free-standing (101) slab of tetragonal (P42/nmc) ZrO₂ with 6 cation layers, clean film indexed on a 3.6 × 3.6 × 5.2 Å cell, 1 Ce_Zr per 45 Å² surface supercell, dopants in the outer cation layer | PBEsol on r2SCAN+rVV10 geometries (remark: not checked against measurements) | solution energy (taking up fluorite CeO2 and giving off monoclinic ZrO2): -0.656 eV per Ce | change on doping in the vacuum-level step (face near the dopants minus far face): -0.33 eV